r2SCAN+rVV10 run on glassy Ga2O3, reaction Ga-O + H2 → Ga-H + H-O of one molecule with one Ga-O bond, one typical site with d(Ga–O) = 1.84 Å, CN(attacked Ga) = 5 O, CN(leaving O) = 3 Ga, ∠Ga–O–Ga = 99° and 129° to this bond, evaluated in the reactant complex (remark: a learned potential made the glass) finished: Bader charge of the attacked Ga = 1.94 e, Bader charge of the leaving O = -1.28 e, Bader charge of the molecule's attacking H = 0.03 e, Bader charge of the transferred H = -0.03 e